Computed values

r2SCAN+rVV10 predicts that F16O16P8ReTl7 [C2/m] has a formation energy per atom of -2.15 eV per atom.